Calculated properties

formula & symmetry & system & method & remark & result \\
\hline
monoclinic BaHfSb$_{2}$O$_{8}$ & C2/m, #12 & +1.5% biaxial strain in the (001) plane & MACE-MPA-0+D3(BJ) (machine-learned potential) & - & energy difference ΔE with respect to the unstrained lattice 2.283 meV/atom; average in-plane normal stress (+ tensile, − compressive) 1.374 GPa \\
tetragonal VSiP & P4/nmm, #129 & - & PBEsol & - & E$_{f}$ -0.6 eV atom⁻¹ \\
rhombohedral Rb$_{4}$PtAs$_{2}$ & R-3m, #166 & at 6 GPa & vdW-DF3-opt2 & - & D(E) averaged from about 0.2 eV below to about 0.2 eV above E$_{F}$ 0.829 states/eV per atom \\
tetragonal CoPt$_{6}$Sn & P4/mmm, #123 & -1% biaxial strain in the (001) plane & PBEsol & - & total magnetic moment per atom 0.4 μB per atom \\
YTiBr6 & Fm-3m & - & SevenNet-l3i5 (machine-learned potential) & - & Hill-averaged shear modulus G$_{H}$ 15.36 GPa; Hill-averaged Young's modulus 39.58 GPa; C11 77.09 GPa; C12 8.33 GPa; C44 8.33 GPa; Poisson's ratio (Hill) 0.289 \\
Co2CrS4 & I-42m & - & HSE06 & doubtful & highest spin magnetic moment among all atomic sites 2.283 μ_B \\
trigonal Hf$_{3}$SnSe$_{7}$Te & P3m1, #156 & +2.4% biaxial strain in the (0001) plane, other dimensions held & HSE06 & doubtful: the average over energy may be far from the value at the Fermi level itself, and can even change the other way & D(E) averaged from about 0.4 eV below to about 0.4 eV above E$_{F}$ 0.061 states/eV per atom \\
Fe-langasite Sr$_{3}$Fe$_{3}$Si$_{2}$SbO$_{14}$ & - & spins up-up-down & HSE06 & - & total magnetic moment per atom 0.2 μB per atom \\